Calculations on hexagonal Zr$_4$ZnC$_2$Sb (space group P-6m2, hexagonal) with PBEsol yield a softest optical mode frequency at q = 0 (negative if unstable) of 59.69 cm-1.
With PET-OMat-S (machine-learned potential), we obtain for rhombohedral Ga$_3$AlP$_3$N (space group R3m, rhombohedral) a softest optical mode frequency at q = 0 (negative if unstable) of 66.70 cm-1.
With PET-MAD-S 1.6 (machine-learned potential), we obtain for rhombohedral silver chloride AgCl$_3$ (space group R-3m, rhombohedral) a softest optical mode frequency at q = 0 (negative if unstable) of -109.0 cm-1.
Calculations on trigonal TlSiTe$_3$ (space group P-31m, trigonal) with vdW-DF-cx yield a softest optical mode frequency at q = 0 (negative if unstable) of -28.63 cm-1.